Calculated properties

Q: What does r2SCAN+rVV10 give for a surface Ni atom (bonded to 6 Al and 4 Ni, and to C of the adsorbate; 0.1 Å below the adsorbate-free surface's top heavy atom; one of 2 alike) beside reacted GaEt3 (split into C4H10Ga (on Al and Ni) and C2H5 (on Al and Ni)) on clean (110)-oriented NiAl surface (θ = 1.08 nm⁻²) (remark: other products may be lower)?
A: The d_min(Ni–Al) is 2.43 Å, the max. Ni-Al bond distance is 2.52 Å, the minimum Ni–Ni bond length is 2.82 Å, the length of the longest nickel–nickel bond is 2.93 Å and the Ni–C bond length to the adsorbate is 2.36 Å.